Calculated properties

| compound | symmetry | system | functional | result | measured |
|---|---|---|---|---|---|
| Zr3GeN2 | P63/mmc | (10-10) surface | DFT-r2SCAN | specific surface energy 1.6 J m-2 | - |
| Mg$_3$Ir$_4$Al | Im-3m | - | DFT-PBEsol | modulus of rigidity 93 GPa; Young's modulus 238 GPa | - |
| Ag$_{10}$Pb$_3$S$_2$F$_4$ | I4/mmm | - | DFT-r2SCAN | density ρ 8.90 g/cm3; ΔE vs. competing phases 23 meV/atom; total DOS at the Fermi energy 0.16 per eV per atom | - |
| ordered CdSe$_{0.5}$S$_{0.5}$ | Pna2$_1$ | - | r2SCAN+rVV10 | incompressibility 58 GPa | - |
| ScBr3 | R-3 | - | r2SCAN+rVV10 | formation enthalpy -2.0 eV/atom | formation enthalpy = -749 kJ/mol, or -1.94 eV/atom (298 K) |
| Y4GaSe3 | I4/mmm | - | DFT-r2SCAN | net spin moment 0.0 μB/atom | - |
| PtBe2 | I4/mmm | - | DFT-r2SCAN | density ρ 11.33 g/cm3; ΔE vs. competing phases 121 meV/atom; cohesive energy of the solid 4.96 eV/atom; total DOS at the Fermi energy 0.42 per eV per atom | - |
| Ca$_2$RuC$_{18}$H$_{18}$Br$_6$ | P-3 | - | DFT-HSE06 | calculated bandgap energy 2.2 eV | - |
| OsB4 | P42/nmc | temperature: 300 | DFT-r2SCAN | κ$_L$ along the highest-κ direction at 300 K (r2SCAN, BTE) 77.12 W/(m K); average lattice thermal conductivity κ$_L$ at 300 K without isotope scattering (Boltzmann transport equation, r2SCAN) 80.32 W/(m K); r2SCAN BTE 4ph share of heat-carrying phonon scattering at T = 300 K 0.7 %; MFP below which phonons contribute 50% of κ$_{lat}$ at 300 K (r²SCAN, BTE) 270.1 nm; BTE-calculated LTC along the a axis at 300 K using r2SCAN 77.12 W/(m K); b-axis κ$_l$ at T = 300 K obtained by solving the BTE with the r²SCAN functional 77.12 W/(m K) | - |
| NaZnSnSb | P2$_1$2$_1$2$_1$ | - | DFT-HSE06 | calculated min. direct gap 0.84 eV | - |
| CoCuAl3 | P4/nmm | - | DFT-r2SCAN | net spin moment 0.0 μB/atom | - |
| cubic Laves phase GdCo$_2$ (100) | - | - | DFT-r2SCAN | work function Φ 3.0 eV | - |